Computed values

- orthorhombic CsCdH (Cmcm): r2SCAN+rVV10 interband ε2 at 3 eV 2.7, interband ε2 at 5 eV 4.1
- tetragonal MgZr3Tc2 (P4/mmm): r²SCAN interband ε2 at 3 eV 23, interband ε2 at 5 eV 11
- tetragonal W2Si (I4/mcm): r²SCAN interband ε2 at 0.5 eV 58, interband ε2 at 0.75 eV 33, interband ε2 at 1 eV 32, interband ε2 at 1.25 eV 25, interband ε2 at 1.5 eV 22, interband ε2 at 2 eV 21
- tetragonal AgCu2O4 (I41/a): r²SCAN interband ε2 at 3 eV 8.6, interband ε2 at 5 eV 2.4
- tetragonal IrPd3In4 (P4/mmm): r²SCAN interband ε2 at 3 eV 9.8, interband ε2 at 5 eV 8.0
- rhombohedral CuPd4Se8 (R-3m): r²SCAN interband ε2 at 3 eV 8.5, interband ε2 at 5 eV 4.8
- tetragonal TbRh2Si2 (I4/mmm): r²SCAN interband ε2 at 3 eV 9.6, interband ε2 at 5 eV 6.9
- tetragonal Hf3Al2 (P42/mnm): r²SCAN interband ε2 at 3 eV 12, interband ε2 at 5 eV 8.3
- cubic ordered Zr0.5Ti0.5Ta0.5Nb0.5 (F-43m): r²SCAN interband ε2 at 3 eV 17, interband ε2 at 5 eV 13
- tetragonal Sc2MgCSb (P4/mmm): r²SCAN interband ε2 at 0.5 eV 11, interband ε2 at 0.75 eV 8.2, interband ε2 at 1 eV 8.9, interband ε2 at 1.25 eV 10, interband ε2 at 1.5 eV 12, interband ε2 at 2 eV 11
- tetragonal ScZr2AlN (P4/mmm): r²SCAN interband ε2 at 0.5 eV 20, interband ε2 at 0.75 eV 21, interband ε2 at 1 eV 22, interband ε2 at 1.25 eV 16, interband ε2 at 1.5 eV 13, interband ε2 at 2 eV 17
- CsCl-type GdAg: r²SCAN interband ε2 at 3 eV 7.0, interband ε2 at 5 eV 6.7
- rhombohedral LaPt2In (R-3m): r²SCAN interband ε2 at 3 eV 12, interband ε2 at 5 eV 7.2
- orthorhombic Y6Ni2Pt (Immm): r²SCAN interband ε2 at 0.5 eV 73, interband ε2 at 0.75 eV 43, interband ε2 at 1 eV 29, interband ε2 at 1.25 eV 26, interband ε2 at 1.5 eV 27, interband ε2 at 2 eV 21
- YAg4Ga2 (Cmmm): r²SCAN interband ε2 at 0.5 eV 77, interband ε2 at 0.75 eV 45, interband ε2 at 1 eV 25, interband ε2 at 1.25 eV 18, interband ε2 at 1.5 eV 14, interband ε2 at 2 eV 11
- monoclinic Na2HfSnSe4 (P2/m): r2SCAN+rVV10 interband ε2 at 0.5 eV 0.30, interband ε2 at 0.75 eV 0.15, interband ε2 at 1 eV 0.10, interband ε2 at 1.25 eV 0.74, interband ε2 at 1.5 eV 2.0, interband ε2 at 2 eV 13